Relaxed structures from a DFT study of Ge on P's site at the In core of the 30° Shockley partial in InP (F-43m)

They can include metastable forms and reference structures, such as a clean host or a free molecule. Learned potentials proposed many of the starting structures, and made any amorphous part.

The defect in the dipole's cell (GeIn288P287, charge -1), relaxed in r2SCAN:
576
Lattice="22.3452 -20.4671 0.9988 21.172 20.4671 -0.9253 0 0 16.707" pbc="T T T"
P 13.006 9.788 -0.406
In 27.552 7.215 -0.25
P 27.512 9.773 -0.254
In 15.436 10.63 -0.275
In 29.907 10.642 -0.337
P 15.465 13.185 -0.251
P 17.896 6.386 -0.227
P 25.144 6.372 -0.192
In 20.315 7.228 -0.19
P 20.283 9.783 -0.206
In 22.696 10.63 -0.2
P 22.697 13.186 -0.162
In 25.101 14.036 -0.196
In 17.882 14.052 -0.173
In 25.222 3.815 -0.13
P 17.955 16.607 -0.081
P 25.128 16.592 -0.113
In 20.375 17.475 -0.057
In 15.859 0.442 0.035
In 22.94 0.412 0.026
P 13.522 -0.48 0.14
In 28.001 -2.98 0.237
In 13.547 -3.035 0.295
P 30.513 -7.247 0.391
P 32.959 -3.785 0.359
In 11.175 -6.569 0.486
In 32.933 -6.341 0.481
P 11.225 -4.051 0.496
P 8.735 -7.282 0.623
In 6.343 -3.005 0.74
In 35.409 -2.927 0.822
P 6.396 -0.441 0.875
In 4.06 0.469 0.995
P 42.961 -0.436 1.099
Ge 35.543 -0.381 1.223
In 40.552 0.415 1.167
P 4.409 3.004 1.246
In 6.858 3.834 1.306
P 6.922 6.389 1.421
In 35.936 3.859 1.524
P 9.977 -0.637 1.633
P 35.969 6.426 1.562
In 9.36 7.207 1.618
P 11.894 2.922 1.718
P 33.507 3.164 1.721
In 31.149 7.285 1.709
P 31.128 9.834 1.734
In 11.795 10.675 1.665
In 14.304 3.827 1.845
P 14.245 6.382 1.764
P 28.764 6.383 1.832
P 16.655 9.782 1.824
In 26.311 10.625 1.842
In 28.835 3.819 1.897
P 21.525 6.376 1.905
In 16.671 7.227 1.852
In 23.938 7.222 1.897
P 23.903 9.779 1.884
In 19.073 10.637 1.881
P 19.088 13.194 1.918
P 26.304 13.182 1.877
In 21.501 14.048 1.936
P 31.199 -0.456 2.009
P 19.185 2.974 1.954
P 26.43 2.968 1.962
In 21.599 3.821 1.971
P 21.563 16.605 2.027
In 23.971 17.47 2.001
P 24.174 -0.442 2.111
In 12.245 0.411 2.144
In 19.346 0.425 2.135
In 26.579 0.412 2.076
P 16.945 -0.427 2.185
P 19.528 -17.484 2.298
In 21.929 -16.623 2.251
P 22.007 -14.062 2.336
In 24.419 -13.212 2.342
In 21.994 -6.393 2.339
P 21.927 -3.837 2.263
In 17.101 -2.981 2.3
In 24.343 -2.993 2.27
In 33.449 0.671 2.289
In 17.194 -13.196 2.4
P 24.444 -10.652 2.373
P 17.2 -10.637 2.428
In 19.608 -9.794 2.377
In 26.864 -9.807 2.417
P 19.582 -7.237 2.359
P 26.853 -7.25 2.385
In 14.75 -6.405 2.449
P 14.707 -3.847 2.409
P 29.232 -3.84 2.357
In 31.662 -2.946 2.378
In 29.276 -6.394 2.459
In 9.961 -3.102 2.478
P 31.727 -10.688 2.561
In 12.374 -9.821 2.569
P 12.355 -7.268 2.611
P 34.164 -7.224 2.597
In 7.53 -6.435 2.719
In 36.606 -6.406 2.836
P 7.558 -3.883 2.777
In 7.827 0.431 2.804
P 36.66 -3.866 2.908
In 39.089 -2.999 3.018
P 2.977 -0.438 3.102
In 0.584 0.434 3.16
P 39.386 -0.456 3.253
In 36.962 0.353 3.295
P 8.137 2.931 3.377
P 37.11 2.956 3.587
In 10.593 3.727 3.745
P 10.586 6.309 3.729
In 34.776 7.266 3.664
In 32.379 4.004 3.835
P 32.34 6.535 3.81
In 13.002 7.215 3.835
P 13.007 9.784 3.772
In 29.924 10.658 3.834
In 27.559 7.233 3.921
P 27.524 9.791 3.921
In 15.436 10.629 3.907
P 15.462 13.184 3.936
P 15.527 2.97 3.97
P 30.035 2.97 3.978
In 17.956 3.816 4.028
In 25.222 3.82 4.042
P 17.89 6.372 3.952
P 25.152 6.378 3.982
In 20.309 7.223 3.988
P 20.287 9.78 3.969
In 22.7 10.634 3.976
P 22.714 13.193 4.012
In 17.879 14.046 4.011
In 25.122 14.051 3.979
In 30.104 0.387 4.141
P 22.816 2.97 4.066
P 17.944 16.6 4.109
P 25.19 16.614 4.06
In 20.36 17.467 4.126
P 27.71 -0.453 4.214
P 20.581 -0.439 4.208
In 15.661 0.426 4.237
In 22.976 0.418 4.19
P 23.133 -17.474 4.336
In 25.549 -16.612 4.341
In 20.72 -2.99 4.346
In 18.312 -16.627 4.397
P 25.63 -14.054 4.435
In 20.796 -13.208 4.43
P 23.206 -7.243 4.436
In 18.377 -6.395 4.45
P 18.317 -3.84 4.381
P 25.561 -3.847 4.379
In 27.984 -2.994 4.418
P 13.221 -0.435 4.37
P 18.392 -14.06 4.475
In 28.054 -13.206 4.501
P 20.813 -10.647 4.464
P 28.093 -10.645 4.517
In 16 -9.799 4.528
In 23.226 -9.8 4.457
P 15.974 -7.246 4.52
In 25.626 -6.402 4.462
P 32.993 -3.719 4.535
In 13.474 -2.986 4.476
P 13.601 -10.653 4.624
In 30.521 -9.79 4.628
P 30.536 -7.22 4.566
In 11.112 -6.36 4.672
In 32.957 -6.299 4.651
P 11.057 -3.766 4.689
P 8.73 -7.254 4.798
In 6.432 -2.998 4.908
In 35.471 -2.945 4.993
P 6.743 -0.438 4.997
In 4.296 0.429 5.135
In 33.58 0.666 5.086
P 42.897 -0.443 5.298
In 40.502 0.425 5.37
P 4.449 2.984 5.411
P 35.835 -0.452 5.472
In 6.885 3.82 5.462
P 6.935 6.382 5.584
In 35.958 3.9 5.673
P 35.976 6.452 5.745
In 9.366 7.211 5.785
In 11.798 10.683 5.837
P 11.842 2.887 5.925
P 33.571 3.111 5.879
P 14.232 6.359 5.946
In 31.136 7.308 5.914
P 31.123 9.851 5.92
In 14.275 3.796 6.033
In 28.815 3.83 6.041
P 28.755 6.393 6.008
In 16.661 7.212 6.029
P 16.654 9.769 6
In 26.311 10.619 6.018
P 19.192 2.973 6.128
P 26.415 2.97 6.139
In 21.605 3.82 6.147
P 21.528 6.375 6.08
In 23.941 7.219 6.069
P 23.902 9.776 6.06
In 19.073 10.627 6.056
P 19.097 13.184 6.091
P 26.298 13.175 6.059
In 21.509 14.045 6.107
P 31.471 -0.372 6.201
P 21.576 16.603 6.191
In 23.983 17.478 6.158
P 16.968 -0.437 6.281
P 24.136 -0.447 6.309
In 19.364 0.423 6.269
In 26.526 0.414 6.285
In 21.922 -16.617 6.43
P 21.923 -3.84 6.45
P 19.518 -17.48 6.475
P 22.002 -14.057 6.513
In 24.414 -13.199 6.52
P 24.447 -10.641 6.548
P 19.579 -7.236 6.544
In 21.992 -6.395 6.522
P 14.708 -3.856 6.535
P 29.26 -3.813 6.528
In 17.101 -2.989 6.455
In 24.337 -2.996 6.453
In 17.206 -13.19 6.575
P 17.202 -10.633 6.613
In 19.61 -9.793 6.558
In 26.869 -9.795 6.596
P 26.867 -7.235 6.561
In 14.756 -6.412 6.606
In 29.293 -6.374 6.633
In 31.685 -2.896 6.562
In 12.103 0.404 6.565
P 31.731 -10.683 6.734
In 12.374 -9.825 6.704
P 12.357 -7.274 6.7
P 34.163 -7.213 6.771
In 7.525 -6.45 6.907
In 9.925 -3.101 6.918
In 36.598 -6.392 7.011
P 7.527 -3.903 6.999
P 36.646 -3.838 7.112
In 39.083 -2.987 7.201
P 3.019 -0.427 7.191
In 7.684 0.449 7.23
In 0.622 0.436 7.277
P 39.306 -0.435 7.456
In 36.901 0.453 7.583
P 8.094 2.968 7.579
P 9.934 -0.627 7.744
P 37.1 3.01 7.761
In 34.759 7.283 7.842
In 10.563 3.748 7.941
P 10.578 6.326 7.906
P 13.008 9.792 7.945
In 32.371 3.905 7.962
P 32.349 6.463 7.97
In 12.999 7.222 8.01
In 29.905 10.646 8.02
P 15.557 2.974 8.143
P 30.001 3.001 8.139
P 17.899 6.382 8.127
In 27.549 7.217 8.105
P 20.287 9.781 8.148
P 27.511 9.775 8.102
In 15.437 10.634 8.076
P 15.469 13.192 8.098
In 30.176 0.449 8.223
P 22.811 2.967 8.249
In 17.971 3.833 8.199
In 25.22 3.817 8.226
P 25.141 6.373 8.163
In 20.317 7.227 8.164
In 22.699 10.628 8.153
P 22.7 13.184 8.192
In 17.891 14.047 8.179
In 25.104 14.035 8.157
P 25.131 16.591 8.24
P 17.967 16.603 8.271
In 20.388 17.471 8.296
P 20.53 -0.434 8.396
P 27.778 -0.434 8.353
In 15.86 0.442 8.388
In 22.936 0.413 8.384
P 23.145 -17.473 8.501
In 25.563 -16.612 8.499
In 20.7 -2.986 8.524
P 13.523 -0.48 8.494
In 18.329 -16.624 8.58
P 25.634 -14.055 8.6
In 20.797 -13.207 8.61
P 20.818 -10.647 8.641
In 23.231 -9.798 8.636
P 23.215 -7.24 8.612
In 18.361 -6.391 8.629
In 25.635 -6.394 8.637
P 18.292 -3.833 8.56
P 25.576 -3.838 8.553
In 13.547 -3.035 8.648
In 28 -2.979 8.587
P 18.392 -14.059 8.654
In 28.062 -13.218 8.667
P 28.094 -10.654 8.69
In 15.983 -9.795 8.706
P 15.953 -7.237 8.702
P 30.531 -7.225 8.743
P 32.975 -3.738 8.717
P 13.571 -10.625 8.803
In 30.52 -9.796 8.803
In 11.174 -6.567 8.839
In 32.953 -6.314 8.833
P 11.225 -4.051 8.849
P 8.734 -7.279 8.978
In 6.346 -3.005 9.094
In 35.42 -2.92 9.188
P 6.401 -0.441 9.228
In 4.067 0.471 9.348
P 42.972 -0.438 9.449
In 40.572 0.422 9.509
P 35.609 -0.39 9.614
P 4.413 3.006 9.599
In 6.862 3.836 9.659
P 6.925 6.392 9.774
In 35.93 3.884 9.871
P 35.966 6.44 9.913
P 9.979 -0.637 9.986
In 9.362 7.21 9.97
In 11.798 10.678 10.016
P 11.894 2.922 10.071
P 33.522 3.13 10.053
P 14.246 6.382 10.116
In 31.146 7.285 10.066
P 31.127 9.834 10.09
In 14.304 3.827 10.197
P 28.761 6.385 10.188
In 16.672 7.226 10.203
P 16.658 9.78 10.172
P 23.903 9.78 10.24
In 19.075 10.635 10.234
In 26.311 10.626 10.197
P 26.304 13.183 10.232
P 31.261 -0.454 10.345
P 19.184 2.973 10.309
P 26.429 2.969 10.318
In 21.597 3.822 10.326
In 28.832 3.822 10.251
P 21.524 6.376 10.26
In 23.937 7.223 10.251
P 19.092 13.192 10.272
In 21.505 14.046 10.289
In 26.578 0.414 10.435
P 21.567 16.603 10.382
In 23.975 17.469 10.355
P 16.943 -0.428 10.539
P 24.174 -0.441 10.468
In 12.247 0.411 10.497
In 19.344 0.425 10.49
P 19.534 -17.483 10.65
In 21.937 -16.62 10.602
P 21.927 -3.838 10.616
In 24.342 -2.993 10.624
P 22.007 -14.06 10.689
In 24.42 -13.21 10.695
P 24.446 -10.651 10.726
In 19.608 -9.795 10.73
P 19.582 -7.238 10.712
P 26.857 -7.247 10.738
In 21.994 -6.393 10.693
P 29.234 -3.837 10.709
In 17.101 -2.981 10.653
In 31.659 -2.951 10.749
In 33.509 0.66 10.698
In 17.198 -13.196 10.752
P 17.2 -10.638 10.781
In 26.866 -9.805 10.77
In 14.75 -6.405 10.803
In 29.281 -6.393 10.813
P 14.706 -3.847 10.763
In 9.962 -3.102 10.832
P 31.73 -10.683 10.914
In 12.371 -9.817 10.922
P 34.165 -7.217 10.95
P 12.353 -7.265 10.965
In 7.53 -6.433 11.074
P 7.559 -3.881 11.132
In 36.603 -6.396 11.175
In 7.828 0.431 11.159
P 36.661 -3.841 11.257
In 39.106 -3.005 11.367
P 2.984 -0.439 11.453
In 0.593 0.436 11.51
P 39.383 -0.457 11.579
In 36.985 0.368 11.667
P 8.137 2.931 11.731
P 37.102 2.958 11.921
In 34.771 7.271 12.018
In 10.594 3.727 12.098
P 10.586 6.309 12.081
P 13.007 9.783 12.123
In 32.389 3.978 12.176
P 32.344 6.511 12.156
In 13.003 7.213 12.186
In 15.435 10.63 12.25
In 29.923 10.66 12.189
P 15.526 2.97 12.324
P 30.039 2.964 12.328
P 17.889 6.372 12.306
P 25.151 6.379 12.337
In 20.308 7.224 12.343
In 27.557 7.234 12.277
P 20.286 9.781 12.325
P 27.523 9.792 12.276
In 22.699 10.634 12.331
P 15.46 13.186 12.27
In 25.121 14.052 12.334
P 22.815 2.97 12.421
In 17.955 3.817 12.382
In 25.22 3.822 12.397
P 22.713 13.194 12.368
In 17.878 14.047 12.362
P 25.19 16.614 12.416
In 22.973 0.418 12.545
In 30.135 0.381 12.48
P 17.94 16.602 12.466
In 20.358 17.465 12.478
P 27.736 -0.451 12.559
P 20.579 -0.439 12.562
In 15.659 0.426 12.591
P 23.137 -17.473 12.688
In 18.318 -16.632 12.748
In 25.553 -16.611 12.694
P 18.316 -3.84 12.734
P 25.562 -3.846 12.731
In 20.72 -2.991 12.7
P 13.22 -0.435 12.724
P 18.388 -14.065 12.827
P 25.631 -14.054 12.787
In 20.794 -13.211 12.784
P 20.811 -10.649 12.816
In 23.225 -9.801 12.81
P 23.206 -7.243 12.789
In 18.376 -6.395 12.803
In 25.627 -6.401 12.815
In 13.474 -2.986 12.83
In 27.984 -2.995 12.773
In 28.054 -13.207 12.854
P 28.093 -10.646 12.87
In 16 -9.8 12.881
P 15.973 -7.247 12.873
P 30.535 -7.222 12.92
P 32.995 -3.73 12.894
P 13.598 -10.651 12.976
In 30.521 -9.793 12.983
In 11.112 -6.359 13.027
In 32.958 -6.31 13.012
P 11.057 -3.766 13.044
P 8.73 -7.253 13.153
In 6.431 -2.997 13.263
In 35.472 -2.968 13.366
P 6.742 -0.438 13.352
In 4.295 0.428 13.491
In 33.622 0.639 13.497
P 42.896 -0.443 13.636
In 40.504 0.426 13.718
P 35.882 -0.476 13.793
P 4.447 2.982 13.766
In 6.883 3.817 13.817
P 6.933 6.378 13.937
In 35.962 3.901 14.031
P 35.974 6.453 14.092
In 9.364 7.205 14.139
P 33.576 3.097 14.231
In 11.795 10.671 14.19
P 11.841 2.887 14.279
P 14.231 6.359 14.299
In 31.14 7.299 14.259
P 16.65 9.774 14.349
P 31.125 9.844 14.269
In 14.274 3.796 14.387
In 28.82 3.827 14.393
P 21.527 6.376 14.435
P 28.757 6.389 14.358
In 16.659 7.216 14.38
In 23.939 7.22 14.425
P 23.901 9.776 14.415
In 19.069 10.63 14.41
In 26.309 10.62 14.373
P 19.091 13.187 14.445
P 26.297 13.175 14.414
P 31.486 -0.391 14.55
P 19.191 2.974 14.482
P 26.419 2.969 14.489
In 21.604 3.821 14.501
In 21.503 14.047 14.461
P 21.57 16.605 14.547
In 23.978 17.479 14.512
P 16.967 -0.437 14.635
In 19.362 0.424 14.623
In 26.535 0.413 14.629
P 24.143 -0.447 14.656
P 19.52 -17.478 14.826
In 21.923 -16.616 14.781
P 21.924 -3.839 14.803
In 17.101 -2.989 14.809
In 24.338 -2.996 14.806
P 22.002 -14.056 14.867
In 17.206 -13.19 14.93
In 24.413 -13.2 14.872
P 24.445 -10.642 14.901
In 19.61 -9.793 14.911
In 26.868 -9.797 14.949
P 19.58 -7.236 14.897
P 26.863 -7.237 14.914
In 21.992 -6.395 14.874
P 14.708 -3.857 14.889
P 29.256 -3.817 14.881
In 31.688 -2.922 14.932
In 12.102 0.404 14.919
P 17.202 -10.633 14.966
In 14.756 -6.413 14.96
In 29.29 -6.379 14.989
P 31.728 -10.691 15.088
In 12.374 -9.827 15.06
P 12.358 -7.276 15.054
P 34.159 -7.229 15.127
In 7.524 -6.45 15.262
In 9.925 -3.101 15.272
In 36.599 -6.417 15.358
P 7.526 -3.902 15.353
P 36.644 -3.88 15.464
P 3.008 -0.426 15.543
In 39.065 -2.982 15.557
In 0.608 0.434 15.631
In 7.682 0.448 15.585
P 39.321 -0.432 15.792
In 36.918 0.467 15.944
P 8.092 2.967 15.934
P 9.933 -0.628 16.097
P 37.122 3.036 16.1
In 34.765 7.276 16.201
In 10.561 3.746 16.296
In 32.376 3.905 16.323
P 10.576 6.323 16.261
P 32.351 6.463 16.317
In 12.997 7.219 16.364
P 15.556 2.975 16.496
P 30.005 2.998 16.489
In 30.179 0.446 16.573
P 22.813 2.966 16.601
In 17.97 3.835 16.552
P 20.533 -0.434 16.748
P 27.778 -0.436 16.697
P 23.138 -17.476 16.855
In 18.338 -16.603 16.933
In 25.557 -16.617 16.853
P 18.293 -3.833 16.913
P 25.577 -3.837 16.906
In 20.701 -2.986 16.878
P 25.63 -14.06 16.953
P 18.401 -14.042 17.009
In 20.804 -13.198 16.965
In 28.056 -13.226 17.021
P 28.085 -10.664 17.044
P 20.821 -10.64 16.994
In 23.233 -9.795 16.99
P 23.215 -7.238 16.966
In 18.362 -6.39 16.982
In 25.635 -6.393 16.991
In 15.983 -9.796 17.06
P 15.953 -7.237 17.055
P 13.574 -10.629 17.156
In 30.51 -9.812 17.158
